* bare (100) face of TiN, reaction Y(MeCp)3 → Y(MeCp)2* + MeCp* (Y(MeCp)3 = tris(methylcyclopentadienyl)yttrium) at a full inhibitor layer of aniline (bound by aniline → C6H6N* + ½ H2; 4.5 per nm²), less one molecule per cell,, 1.78 nm² periodic slab, gas held at 10 Pa: transition-state theory on optB88-vdW//r2SCAN+rVV10 (remark: not checked against measurements; a surface atom is drawn up, over an unknown barrier; from a constrained structure, not a true saddle; the final products' energy is unknown; with estimated vibrations) log10 of the net rate per site in s⁻¹, ignoring competing reactions (150 °C) -75.6, log10 of the net rate per site in s⁻¹, ignoring competing reactions (250 °C) -61.6, log10 of the net rate per site in s⁻¹, ignoring competing reactions (350 °C) -52.1
* a-SiO₂ with an OH site density of 4.1 sites/nm², reaction [C2H3O2]* + CoCp(CO)2 → [C2H3O2]Co(C5H5)(CO)* + CO (CoCp(CO)2 = dicarbonyl(cyclopentadienyl)cobalt) at a full inhibitor layer of acetic acid (bound by AcOH + OH* → C2H3O2* + H2O; 3.4 per nm²), less one molecule per cell,, 1.45 nm² supercell: optB88-vdW//r2SCAN+rVV10 (remark: not checked against measurements; one patch of a glass that a learned potential made; the slab has a lower form) reaction energy (from the separated reactants to the adsorbed products) 0.69 eV
* amorphous HfO2 with 6.7 OH per nm², tetraisopropoxohafnium adsorbed, 2.39 nm² cell: r2SCAN+rVV10 (remark: one patch of a glass that a learned potential made) change in the cell's dipole moment on adsorption (positive if its positive end points outward) 0.24 e Å, zero-point correction to the adsorption energy 0.08 eV, harmonic entropy of adsorption (250 °C, 1 bar) -299 J/(mol K)
* clean W(110), reaction [C4H9O3P]H* + MoF6 → [C4H9O3P]MoF5* + HF at a full inhibitor layer of butylphosphonic acid (bound by BuPO3H2 → PC4H10O3* + ½ H2; 5.4 per nm²), less one molecule per cell,, 1.48 nm² supercell: optB88-vdW//r2SCAN+rVV10 (remark: not checked against measurements; a higher saddle may lie on the way; an unconfirmed saddle; the reference layer relaxed to a lower form) transition-state energy (relative to the separated reactants) -2.28 eV, activation barrier (from the adsorbed state) 0.95 eV
* clean Ru(0001), tetrakis(dimethylamido)hafnium adsorbed on a full inhibitor layer of phenol (bound by phenol → C6H5O* + ½ H2; 2.5 per nm²), 1.57 nm² periodic slab, gas held at 10 Pa: transition-state theory on r2SCAN+rVV10 (remark: not checked against measurements; with estimated vibrations) log10 of the equilibrium fractional coverage by the intact molecule, ignoring reactions (250 °C) -7.1
* bare Cu(100), reaction MoCl5 → MoCl4* + Cl*, 1.01 nm² cell: optB88-vdW//r2SCAN+rVV10 (remark: not checked against measurements) reaction energy (from the separated reactants to the adsorbed products) -3.47 eV